DFT results

formula; space group; theory; result
ordered Ga0.5Al0.5As; R-3m; GGA-PBEsol; "lowest zone-center optical phonon frequency (negative if imaginary) 93.59 cm-1; ρph(300 K) in the ab plane 34.68 μΩ·cm; phonon-limited resistivity along the c axis at 300 K 29.23 μΩ·cm; electron-phonon coupling constant λ 1.291; electron MFP at 300 K 3.028 nm"
ZnTi3N; Pm-3m; revTPSS; theoretical bandgap 0.00 eV